First-principles data

BHCl(ads) on Rh(100) by rev-vdW-DF2 (remark: some starts fell apart, so it may be short-lived) -> minimum bond length from adsorbed-species boron to surface rhodium 2.09 angstrom, minimum bond length from adsorbed-species chlorine to surface rhodium 2.46 angstrom, B-H bond length of the adsorbed species 1.21 angstrom, B-Cl bond length of the adsorbed species 1.99 angstrom